Computed values

- α-cristobalite SiO2(101) with 4.9 single silanols per nm², band of the Hf-O stretch of O bonded to Hf and La (mixed with the Si-O stretch of OH bonded to Hf and Si; one mode per cell) at the reacting site after the step La-O-H* + HfCl4 → La-O-HfCl3* + HCl (earlier: LaCp3 binds at O-H and loses Cp as CpH, then H2O replaces the grafted group's Cp with OH, releasing CpH (twice)), 1.6 nm² cell: r2SCAN+rVV10 (remark: not checked against measurements; the product may have lower forms) I_IR per cell (E ⊥ surface) 0.4 km/mol